r²SCAN predicts that a RhSi/ZnSe(001) Schottky contact has an interface energy per unit area of 1.57 J/m2. r2SCAN with HSE06 band edges gives NbB on InGaP2(110) (remark: this method failed its lab check) an n-type Schottky barrier of 0.84 eV and a p-type Schottky barrier of 0.89 eV. r²SCAN predicts that a ZrC/InGaAs2(001) Schottky contact has an interface energy per unit area of 0.28 J/m2. r2SCAN+rVV10 gives the cubic AlP(110)/rhombohedral ZnPtF6(01-12) interface a work of separation of 1.04 J/m2, a smallest cross-interface atomic separation of 1.73 Å and a dipole potential step across the interface of -1.78 eV. r²SCAN predicts that Al in place of Si at the interface of Mo(110) on 4H-SiC(0001) (1.22×10¹⁴ per cm²) (remark: a lone dopant may differ; an idealized interface; this method failed its lab check on Si and Ge) has a relative energy of the dopant on a bulk-like Si site in 4H-SiC, referenced to the main interface site of 1.01 eV, a relative energy of the substitutional impurity on the Si site in the 5th atomic layer of 4H-SiC (main interface site = 0) of 0.62 eV, an energy relative to the main interface site for a dopant substituting for Si in the 3rd atomic layer of 4H-SiC of 0.00 eV and a relative energy of the substitutional impurity on the Si site in the 1st atomic layer of 4H-SiC (main interface site = 0) of 0.18 eV. r²SCAN predicts that largely disordered Lu3Ir on amorphous HfSiO4 with 2 O/nm² between them (remark: a learned potential made the glass; this method failed its lab check) has an effective work function of 3.618 eV. r2SCAN+rVV10 with HSE06 band edges gives the triclinic Nb2Se9(001)/anti-PbCl2-type Cs2S(001) heterojunction a valence band offset E_v(Nb2Se9) − E_v(Cs2S) of -0.55 eV and a conduction band offset E_c(Nb2Se9) − E_c(Cs2S) of -2.28 eV. r2SCAN+rVV10 gives the hexagonal Zr(0001)/monoclinic LaTaO4(100) interface a smallest cross-interface atomic separation of 2.15 Å and a dipole potential step across the interface of 2.06 eV. r2SCAN+rVV10 with HSE06 band edges predicts that the cubic AlAs(110)/cubic antiperovskite Ca3PN(110) heterojunction has a valence band offset E_v(AlAs) − E_v(Ca3PN) of -1.49 eV and a conduction band offset E_c(AlAs) − E_c(Ca3PN) of -1.13 eV. r2SCAN with HSE06 band edges predicts that largely disordered RhTi on amorphous ZrO2 (remark: a learned potential made the glass; doubtful) has a p-type Schottky barrier of 4.088 eV. r2SCAN+rVV10 with HSE06 band edges predicts that a tetragonal Ti5Si4(001)/tetragonal BaS3(001) Schottky contact (remark: this method failed a lab check: a barrier's change between two metals on one substrate) has an n-type Schottky barrier of 0.93 eV and a p-type Schottky barrier of 1.52 eV. r2SCAN+rVV10 gives Fm-3m LaH2(110) on F-43m CdTe(110) (remark: this method failed a lab check: work of separation) a work of separation of 1.10 J/m2.